Simulation summary

- Si [Fd3̄m], Pd on an interstitial site at the Shockley partial with a 30° angle between Burgers vector and dislocation line, Burgers vector 1/6⟨112⟩, line along ⟨110⟩, glide plane (111), core structure: glide set, with its core atoms paired along the line, one defect per 15.4 Å of line: r2SCAN (remark: this method missed its lab check) binding energy to the dislocation (positive if they attract, Fermi level 0.14 eV above the valence band) 0.78 eV, binding energy to the dislocation (positive if they attract, Fermi level 0.73 eV above the valence band) 0.78 eV